{"formula": "TaWO5", "sg": "Pmma", "xc": "DFT (r2SCAN)", "remark": "doubtful: it includes the strain energy of another functional's geometry", "formation energy [eV/atom]": -2.55}
{"formula": "CsBiF4", "sg": "No. 166", "xc": "SevenNet-l3i5 (machine-learned potential)", "formation energy [eV/atom]": -2.61}
{"formula": "ZrMoCSi", "sg": "No. 160", "xc": "revTPSS", "remark": "doubtful: it includes the strain energy of another functional's geometry", "formation energy [eV/atom]": -0.48}
{"formula": "HfPtS2Se2", "sg": "P2/m", "xc": "DFT-LDA", "formation energy [eV/atom]": -0.96}